PtV2Si2 (P4/mbm) was studied in OFR2, where its DOS within ~0.2 eV of EF equals 0.823 states/eV per atom.